Calculated properties

GGA-PBEsol predicts that Yb2SO in P4/mmm (-1% biaxial strain in the (001) plane) (remark: 4f levels left out) has a total energy per atom referenced to zero strain of 2.803 meV per atom and an average in-plane stress (tensile positive) of -2.510 GPa.
PET-OMat-S (machine-learned potential) predicts that monoclinic ordered CoAgIn1.5Al1.5 in No. 6 (-3% biaxial strain in the (001) plane) has a total energy per atom referenced to zero strain of 11.91 meV per atom and an average in-plane stress (tensile positive) of -2.523 GPa.
LDA predicts that ReO3-type tungsten(VI) oxide (+0.8% uniaxial strain along [001]) has a total energy per atom referenced to zero strain of 1.535 meV per atom and an applied uniaxial stress (σ > 0 for tension) of 5.246 GPa.
LDA gives monoclinic Cd2Hg3S3Te3Zn in No. 8 (+1% biaxial strain in the (001) plane, other dimensions held) a total energy per atom referenced to zero strain of 2.162 meV per atom and an average in-plane stress (tensile positive) of 1.207 GPa.
MACE-MPA-0 (machine-learned potential) gives rhombohedral bismuth ferrite (+1.2% biaxial strain in the (0001) plane) a total energy per atom referenced to zero strain of 3.339 meV per atom and an average in-plane stress (tensile positive) of 3.344 GPa.
GFN1-xTB (tight binding) gives monoclinic ordered AlP0.5As0.5 in No. 6 (-0.8% uniaxial strain along [010]) a total energy per atom referenced to zero strain of 0.400 meV per atom and an applied uniaxial stress (σ > 0 for tension) of -0.755 GPa.
LDA gives tetragonal O6SnSr2Ti in No. 99 (+1.5% biaxial strain in the (001) plane) a total energy per atom referenced to zero strain of 5.983 meV per atom and an average in-plane stress (tensile positive) of 5.328 GPa.
GFN1-xTB (tight binding) gives orthorhombic ordered GaP0.5As0.5 in No. 31 (+1% biaxial strain in the (001) plane) a total energy per atom referenced to zero strain of 1.270 meV per atom and an average in-plane stress (tensile positive) of 0.885 GPa.
rigid-ion Morse (force field) gives monoclinic ordered Sn0.5Si0.5O2 in No. 4 (-1.5% biaxial strain in the (010) plane, other dimensions held) (remark: doubtful: it relaxed to a cell whose proportions differ from the given one's by over 8%) a total energy per atom referenced to zero strain of 1.080 meV per atom and an average in-plane stress (tensile positive) of -0.864 GPa.
PET-MAD-S 1.6 (machine-learned potential) gives orthorhombic ordered W0.75Mo0.25O3 in No. 25 (+1.6% biaxial strain in the (001) plane) a total energy per atom referenced to zero strain of 8.283 meV per atom and an average in-plane stress (tensile positive) of 5.959 GPa.
MACE-MPA-0 (machine-learned potential) predicts that orthorhombic AuPdSn8 in No. 21 (+1.5% biaxial strain in the (001) plane, other dimensions held) has a total energy per atom referenced to zero strain of 4.013 meV per atom and an average in-plane stress (tensile positive) of 1.615 GPa.
GGA-PBEsol gives monoclinic ordered CdS0.5Se0.25Te0.25 in No. 8 (+1.5% uniaxial strain along [010]) a total energy per atom referenced to zero strain of 0.788 meV per atom and an applied uniaxial stress (σ > 0 for tension) of 0.661 GPa.
r²SCAN gives mohite (dicopper tin trisulfide) (+1.2% biaxial strain in the (001) plane) a total energy per atom referenced to zero strain of 2.280 meV per atom and an average in-plane stress (tensile positive) of 1.509 GPa.
SevenNet-l3i5 (machine-learned potential) gives In5P4As in Imm2 (-3% uniaxial strain along [010]) a total energy per atom referenced to zero strain of 6.887 meV per atom and an applied uniaxial stress (σ > 0 for tension) of -2.748 GPa.
r²SCAN predicts that monoclinic N5Sc4Y in No. 12 (-2% biaxial strain in the (001) plane) has a total energy per atom referenced to zero strain of 14.94 meV per atom and an average in-plane stress (tensile positive) of -9.827 GPa.
MACE-MPA-0 (machine-learned potential) gives monoclinic Al3As7Ga4 in No. 8 (+2.4% biaxial strain in the (100) plane, other dimensions held) a total energy per atom referenced to zero strain of 13.68 meV per atom and an average in-plane stress (tensile positive) of 3.616 GPa.